DFT results

With LAK with a full core hole on r²SCAN geometries, we obtain for an O atom (neighbours Ga at 1.83 Å (which has 4 O), Zn at 1.94 Å (4 O), In at 2.08 Å (4 O)) in low-density amorphous InGaZnO4 (4.75 g/cm³) (pristine, quenched model 4, 1 eV broadening, energies calibrated against the measured ZnO peak) (remark: not checked against measurements; a learned potential made the glass) an oxygen K-edge photoabsorption cross section at peak 1 of 4 of 0.72 Mb, an absolute height of the 2nd of 4 peaks in the oxygen K-edge absorption spectrum of 1.02 Mb, an O K-edge NEXAFS cross section at the 3rd of 4 maxima of 0.73 Mb and an oxygen K-edge X-ray absorption cross section at peak 4 of 4 of 0.42 Mb.